DFT results

formula; symmetry; system; method; result
PtPd; P4/mmm, #123; in the NiPt lattice; GGA-PBE; lowest optical phonon at the zone centre (negative if imaginary) 203.8 cm⁻¹
K5NaTe3; P-62m; -; DFT-LDA; mean electron effective mass 0.21 electron masses
Co₂Pt₂GeSi₃; Pm, #6; -; revPBE; formation energy -0.5 eV per atom
Sc₂CuInO₄; P-6m2, #187; in the InCuGa₂O₄ lattice; r²SCAN; "elastic constant C44 5.55 GPa; Poisson's ratio (Hill average) 0.412"